DFT results

Within HSE06, Al2As2InSb(100) [No. 119] (film thickness 8.5 Å) is found to have a surface energy of 0.62 J/m².
Within r²SCAN+D4, the (11-20) surface of CdZn3Se2Te2 [R3m] (8.4 Å film) is found to have a surface energy of 0.40 J/m².